{"compound": "Y2PtAs2", "system": "(11-20) surface slab, about 8 Å thick (on the ordered crystal's own axes), with Pd for the outermost Pt", "method": "HISS", "electron affinity [eV]": 3.4}
{"compound": "TcP3", "space_group": "Pnma", "system": "(010) surface, 4.6 Å film", "method": "HISS", "electron affinity [eV]": 3.7}